Compound & Space group & Case & Theory & Average Poisson strain [%] \\
\hline
SiO$_{2}$ & #182 & -1% uniaxial strain along [1-100] & hybrid DFT (HSE06) & -0.078 \\
Ti$_{3}$Co$_{3}$GeSi$_{2}$ & #174 & +3% uniaxial strain along [0001] & DFT (r2SCAN) & -0.894 \\
Zr$_{2}$Si & #140 & +0.75% uniaxial strain along [001] & DFT (r2SCAN) & -0.178 \\
TaS2 & R-3m & -1% uniaxial strain along [0001] & r2SCAN+D3(BJ) & 0.055 \\
Ni8Zn & I4/mmm & +2% uniaxial strain along [110] & DFT-PBEsol & -0.720 \\
Sn$_{3}$Zr$_{2}$SSe$_{9}$ & #156 & -1.5% uniaxial strain along [11-20] & HSE06+D3 & 0.334 \\
Al$_{5}$As$_{2}$Sb$_{3}$ & #166 & -2% uniaxial strain along [0001] & DFT (r2SCAN) & 0.626 \\
Ta$_{5}$C$_{3}$P$_{2}$ & #166 & -1.5% uniaxial strain along [0001] & DFT (r2SCAN) & 0.523 \\
rutile VO$_{2}$ & - & +1.2% uniaxial strain along [110] & DFT (r2SCAN) & -0.164 \\
YCo$_{3}$ & #166 & +2.4% uniaxial strain along [0001] & DFT-PBEsol & -0.762 \\
Sr2ScTaO6 & P4/mmm & +1.5% uniaxial strain along [001] & DFT (r2SCAN) & -0.256 \\
FeCo3Al2 & P4/mmm & -0.5% uniaxial strain along [001] & DFT-PBEsol & 0.167 \\
CuInSn$_{6}$ & #148 & -3.6% uniaxial strain along [1-100] & DFT (r2SCAN) & 2.703 \\
YCoIn$_{5}$ & #123 & +0.8% uniaxial strain along [001] & DFT (r2SCAN) & -0.212 \\
CoNb6 & I4/mmm & -0.75% uniaxial strain along [001] & DFT (r2SCAN) & 0.234 \\
YTeF & #194 & +1.2% uniaxial strain along [11-20] & hybrid DFT (HSE06) & -0.365 \\
laitakarite (Bi4Se3) & R-3m & +1.2% uniaxial strain along [0001] & r2SCAN+D3(BJ) & -0.275 \\
Y2ScAlO6 & R-3 & -1.6% uniaxial strain along [0001] & DFT-PBEsol & 0.219 \\
Nb$_{2}$MoSe$_{4}$Te$_{2}$ & #156 & -1% uniaxial strain along [1-100] & r2SCAN+rVV10 & 0.221 \\
BiTiF$_{6}$ & #148 & -0.75% uniaxial strain along [0001] & DFT (r2SCAN) & 0.527 \\
Sn2GePb & I-42d & -0.75% uniaxial strain along [001] & DFT (r2SCAN) & 0.248 \\
Ta$_{5}$W$_{4}$Mo & #123 & +1.5% uniaxial strain along [110] & DFT (r2SCAN) & -0.542 \\
SrZn$_{2}$Sb$_{2}$ & #164 & -1.2% uniaxial strain along [1-100] & DFT (r2SCAN) & 0.269 \\
Fe$_{2}$Si & #164 & -1.6% uniaxial strain along [0001] & DFT-PBEsol & 0.369 \\